Simulation summary

Within r2SCAN, SrPd2Ga3 (space group P6/mmm) is found to have a bulk modulus of 94 GPa.
Within GW (G0W0@HSE06), ZnInAsSe (space group R3m) (start: HSE06) is found to have a calculated band gap of 1.4 eV.
Within r2SCAN, corundum-type Mg4Ta2O9 is found to have a depth of the self-trapped electron's level of 1.90 eV and an electron self-trapping energy of 0.66 eV.
Within HSE06, VSi2O6 (space group C2/c) is found to have a calculated least direct gap of 3.01 eV, a density of 3.31 g/cm³ and an energy above competing phases of 71 meV/atom.
Pd4CuIn (space group C2/m) was studied in r2SCAN, where its bulk modulus equals 160 GPa.
1T-CrTe2 was studied in r2SCAN+rVV10, where its exfoliation energy equals 27.5 meV/Å².
The (001) surface of Ru2Be2Al (space group I4/mmm) (sites: 2) was studied in RPA, on RPBE's structures, where its adsorption energy of CO in the RPA equals -1.52 eV.
Within DD-r2SCANH with spin-orbit coupling, ceria (CeO2) (space group Fm-3m) is found to have a calculated band gap of 3.4 eV. In the lab, it shows a band gap of 3.2 eV (bulk).
Within HSE06, Ag2HgSiSe4 (space group I-4) is found to have a calculated least direct gap of 1.41 eV.
Within r2SCAN+rVV10, the (210) surface of cubic SrTiO3 (space group Pm-3m) is found to have a surface energy of 1.5 J/m2.
Within PBEsol, the (101) surface of La2Pd4Al3 (space group Cmce) is found to have a surface energy of 1.2 J/m2.
ordered Cd0.25Zn0.75S (space group P-43m) was studied in the study of doping limits (r2SCAN, against HSE06's band edges), where its n-type doping limit below the conduction-band bottom equals -0.07 eV, its p-type doping limit above the valence-band top equals -0.15 eV and its higher doping limit equals -0.07 eV.
Y2Ta3Si4 (space group Pnma) was studied in r2SCAN, where its shear modulus equals 107 GPa and its Young's modulus equals 261 GPa.
LuFe6Sn6 (space group P6/mmm) was studied in r2SCAN, where its shear modulus equals 65 GPa and its Young's modulus equals 161 GPa.
Within r2SCAN, Zr3InN (space group Cmcm) is found to have a resistivity times mean free path of 17.7 10⁻¹⁶ Ω m², a resistivity times mean free path, along the best axis of 9.3 10⁻¹⁶ Ω m², a resistivity times mean free path, along the worst axis of 51.0 10⁻¹⁶ Ω m² and a spin polarisation of the current, negative for the minority spin of 0.00 %.
Cu (space group Fm-3m) (spin polarisation off) was studied in r2SCAN+rVV10, where its energy of formation equals 0.0 eV/atom.
Sc4RhCu3 (space group Im-3m) was studied in r2SCAN, where its energy of formation equals -0.5 eV/atom.
EuNiN (space group Pnma) was studied in r2SCAN, where its bulk modulus equals 93 GPa.
Within r2SCAN, the (114) surface of LiRh3Zn4 (space group I4/mmm) is found to have a surface energy of 1.6 J/m2.
Within r2SCAN, quasi-harmonic to first order, Sc2PtSi3 (space group Fmmm) is found to have a mean Grüneisen parameter at 300 K by r2SCAN of 1.44 and a thermal pressure coefficient at 300 K by r2SCAN of 3.06 MPa/K.
NaPaO3 (space group Pm-3m) was studied in HSE06, where its calculated band gap equals 4.7 eV.
ordered Hg0.25Zn0.75Se (space group I-42m) was studied in r2SCAN+rVV10, where its bulk modulus equals 64 GPa.
Mg2Ir5GaB2 (space group P4/mbm) was studied in r2SCAN, where its shear modulus equals 120 GPa and its Young's modulus equals 309 GPa.
Within r2SCAN, quasi-harmonic to first order, GaTi3N2 (space group P63/mmc) is found to have a mean linear thermal expansion at 300 K by r2SCAN of 8.0 10⁻⁶/K, a mean linear thermal expansion from 300 to 1000 K by r2SCAN of 9.3 10⁻⁶/K, a mean Grüneisen parameter at 300 K by r2SCAN of 1.62 and a thermal pressure coefficient at 300 K by r2SCAN of 4.56 MPa/K.
Within r2SCAN+rVV10, Mg3ZnTe4 (space group Pmn21) is found to have a bulk modulus of 41 GPa.
Within r2SCAN, Pa3Ge (space group Pm-3m) (remark: with spin-orbit coupling) is found to have an energy above competing phases of 48 meV/atom.
Within r2SCAN, Mg4PdGa (space group F-43m) is found to have a bulk modulus of 57 GPa.
Nd2O2Se (space group P-3m1) was studied in r2SCAN, averaged at 300 K, over all directions, where its mean hole mass equals 0.87 mₑ.
BaGe2P2 (space group P42mc) was studied in HSE06, where its complexity factor of the holes in HSE06 equals 0.9, its hole mass in HSE06, in the lightest direction equals 0.35 mₑ, its hole mass in HSE06, in the heaviest direction equals 0.36 mₑ, its least vertical distance from the holes' band to the next, near its edge, in HSE06 equals 0.55 eV, its assured complexity factor of the holes in HSE06 equals 0.9 and its assured density-of-states mass of the holes in HSE06 equals 0.33 mₑ.
Within r2SCAN, V4S9Br4 (space group P4/nmm) is found to have a bulk modulus of 11 GPa.
Dy3Au3As4 (space group I-43d) was studied in r2SCAN, where its volume equals 21 Å³/atom.
The (100) surface of ZrNi2Rh (space group Cmcm) was studied in r2SCAN, where its surface energy equals 2.3 J/m2.